Calculated properties

HSE06 ΔSCF on r2SCAN+rVV10 geometries predicts that an O atom (in C2H6GaO3; bonded to O and Ga, and to Ga of the surface) of the adsorbed product of the step O-GaMe2* + O3 → O-GaMe(OOOMe)* (earlier: GaMe3 binds at O-H and loses Me as CH4) on (010) β-Ga2O3 hydroxylated to 5.8 bridging and 5.8 terminal OH/nm² (θ = 0.73 nm⁻²) (remark: not checked against measurements; the product may have lower forms) has an O 1s core-level shift (CLS) from O bonded to O in the free O3 molecule of -4.17 eV.
r2SCAN ΔSCF on HSE06 geometries gives an O atom (bonded to 2 Si at 1.72 to 1.73 Å and 1 In at 2.19 Å; 4.6 Å from the defect's centre; 0.3 Å into the amorphous SiO2 from the interface) at an O vacancy (charge +2; 2.9 Å into the amorphous SiO2 from the interface) in a stack of model 2 of the amorphous SiO2/amorphous InGaZnO4 heterostructure (remark: atoms' shifts narrowly missed their lab check; one small model of the interface; includes a wider rearrangement of the stack; atoms move off their sites; not converged with the cell's size) an O 1s core-level shift relative to the same atom in the defect-free structure of 3.15 eV.
LAK ΔSCF on r2SCAN geometries predicts that an O atom (of a hydroxyl; neighbours In at 2.07 Å (which has 5 O), In at 2.15 Å (6 O); H at 0.989 Å; 0.99 Å from the defect) at interstitial H (charge +1; as a hydroxyl; nearest metals Zn at 2.4 Å, In at 2.6 Å, In at 2.7 Å, In at 2.7 Å and Zn at 3.0 Å) in non-crystalline In-Zn oxide of metal composition In:Zn = 2:1 (remark: a learned potential made the glass; includes a lasting rearrangement of the glass; without the cell's charged background, about 0.2 eV higher per unit of positive charge) has a ΔBE(O 1s) relative to the O mean in the defect-free film of 1.49 eV.
PBEsol ΔSCF on HSE06 geometries predicts that an O atom (bonded to 3 Al at 1.73 to 1.86 Å; 2.4 Å from the defect's centre; 2.7 Å into the amorphous Al2O3 from the interface) at an O vacancy (charge 0; 4.4 Å into the amorphous Al2O3 from the interface) in a stack of non-crystalline Al2O3 on the (-201) plane of beta-phase Ga2O3 (remark: atoms' shifts narrowly missed their lab check; one small model of the interface; the glass has partly ordered) has an O 1s core-level shift relative to the same atom in the defect-free structure of -0.19 eV, an O 1s chemical shift due to initial-state effects, relative to the same atom in the defect-free system of 0.26 eV and an O 1s chemical shift due to final-state effects, relative to the same atom in the defect-free system of -0.45 eV.
HSE06 ΔSCF predicts that an O atom (bonded to 2 Al at 1.68 to 1.74 Å with an angle of 125°; 2.1 Å from the defect's centre; 1.7 Å into the amorphous Al2O3 from the interface) at an O vacancy (charge +2; 0.5 Å into the amorphous Al2O3 from the interface) in a stack of amorphous Al2O3 film on amorphous SiO2 (remark: atoms' shifts narrowly missed their lab check; one small model of the interface; includes a wider rearrangement of the stack) has an O 1s BE shift (reference: mean peak position inside the amorphous Al2O3, defect absent) of -1.00 eV.
LAK ΔSCF on r2SCAN geometries predicts that an O atom (neighbours Ga at 1.81 Å (which has 4 O), Zn at 1.90 Å (4 O), Zn at 1.97 Å (4 O); 2.46 Å from the defect) at an O vacancy (charge 0; the missing O was bonded to 2 Ga and 2 Zn; nearest metals Ga at 1.5 Å, Zn at 1.6 Å, Zn at 2.3 Å, Ga at 2.7 Å and Ga at 3.5 Å) in amorphous oxide with a metal composition of In:Ga:Zn = 1:3:6 (remark: not checked against measurements; a learned potential made the glass) has a ΔBE(O 1s) relative to the O mean in the defect-free film of 0.02 eV.
HSE06 ΔSCF on r2SCAN geometries gives a Ca(Zr)-Hf(Zr) pair in baddeleyite (ZrO2) (charge -2, atom: O with 2 Zr at 2.11 to 2.19 Å, 1 Hf at 2.14 Å and 1 Ca at 2.29 Å, 2.1 Å from the defect) (remark: such values missed their lab check) an O 1s binding energy shift with respect to the corresponding site in the pristine bulk of -0.66 eV and an O 1s XPS chemical shift vs. the mean of all oxygen sites in the defect-free crystal of -0.41 eV.
r2SCAN ΔSCF gives an O atom (of a hydroxyl; neighbours In at 2.26 Å (which has 6 O), Zn at 2.34 Å (5 O), Zn at 2.42 Å (5 O), In at 2.64 Å (6 O); H at 0.968 Å; 0.97 Å from the defect) at interstitial H (charge -1; as a hydroxyl; nearest metals In at 2.5 Å, Zn at 2.6 Å, In at 2.7 Å, In at 2.7 Å and Zn at 2.8 Å) in amorphous oxide with a metal composition of In:Ga:Zn = 1:2:1 (remark: a learned potential made the glass; it may ionize in a larger cell; metals trap two of the electrons, and in HSE06 such forms are almost never as stable as charge +1; includes a lasting rearrangement of the glass; without the cell's charged background, about 0.2 eV higher per unit of positive charge) a ΔBE(O 1s) relative to the O mean in the defect-free film of 0.04 eV.
PBEsol ΔSCF on HSE06 geometries gives an added O atom (bonded to 1 Si at 1.60 Å and 1 Hf at 1.96 Å with an angle of 128°; 1.4 Å into the amorphous SiO2 from the interface) at interstitial O (charge -2; 1.4 Å into the amorphous SiO2 from the interface) in a stack of amorphous HfO2 on amorphous SiO2 (remark: atoms' shifts narrowly missed their lab check; one small model of the interface; includes a wider rearrangement of the stack; includes this model's interface dipole) an O 1s BE shift (reference: mean peak position inside the amorphous HfO2, defect absent) of 0.31 eV, an initial-state component of the O 1s binding-energy shift, referenced to the average peak position inside the pristine a-HfO2 of -0.55 eV and a screening contribution to the O 1s binding-energy shift with respect to the average inside the a-HfO2 without the defect of 0.86 eV.
PBEsol ΔSCF on r2SCAN geometries gives a Mg(Si)-O(i) pair in 4H-SiC (space group P63mc) (4H polytype, charge -2, on the Si site with 4 C at 1.88 to 1.89 Å and the C site with 4 Si at 1.88 to 1.90 Å, atom: O with 1 C at 1.42 Å, 1 Si at 1.60 Å and 1 Mg at 1.89 Å, part of the defect) (remark: such values missed their lab check; less sure, as charge may have moved towards the hole) an O 1s XPS chemical shift vs. O on the C site (q = +2) of -3.04 eV.
r2SCAN ΔSCF on HSE06 geometries gives an O atom (bonded to 3 Hf at 2.00 to 2.77 Å and 1 Zn at 2.07 Å; 2.3 Å from the defect's centre; 3.6 Å into the amorphous HfO2 from the interface) at an O vacancy (charge 0; 3.1 Å into the amorphous HfO2 from the interface) in a stack of amorphous HfO2 on amorphous InGaZn4O7 (remark: atoms' shifts narrowly missed their lab check; one small model of the interface; includes a wider rearrangement of the stack) an O 1s BE shift (reference: mean peak position inside the amorphous HfO2, defect absent) of -0.39 eV.
PBEsol ΔSCF on r2SCAN geometries predicts that an O atom (bonded to 3 Hf at 2.01 to 2.16 Å; 2.7 Å from the defect's centre; 4.1 Å into the monoclinic HfO2(010) from the electrode's outer plane) at H on O's site (2.0 Å into the monoclinic HfO2(010) from the electrode's outer plane) in a stack of monoclinic HfO2(010) sandwiched between TiN(001) electrodes with an excess of 3.7 O atoms/nm² (remark: atoms' shifts narrowly missed their lab check; one small model of the interface) has an O 1s core-level shift relative to the same atom in the defect-free structure of 0.13 eV, an O 1s chemical shift due to initial-state effects, relative to the same atom in the defect-free system of 0.16 eV and an O 1s chemical shift due to final-state effects, relative to the same atom in the defect-free system of -0.03 eV.